DFT results

Bi2Te3 (R-3m), +0.5% biaxial strain in the (0001) plane by CHGNet 0.3.0+D3(BJ) (machine-learned potential) -> E_strained − E_unstrained 0.125 meV atom⁻¹, avg. in-plane stress (+ = tension) 0.116 GPa
Mn2FePtNi12 (Pmmm), -1% biaxial strain in the (010) plane by MACE-MPA-0 (machine-learned potential) -> E_strained − E_unstrained 1.925 meV atom⁻¹, avg. in-plane stress (+ = tension) -2.733 GPa
Ge1 Mo1 Si1 (I4mm, #107), +2% biaxial strain in the (001) plane by PET-MAD-S 1.6 (machine-learned potential) -> E_strained − E_unstrained 15.28 meV atom⁻¹, avg. in-plane stress (+ = tension) 8.502 GPa
Cu1 Mg1 Zn1 (Imma, #74), +3.6% uniaxial strain along [100], other dimensions held by PBE (remark: doubtful) -> E_strained − E_unstrained 8.885 meV atom⁻¹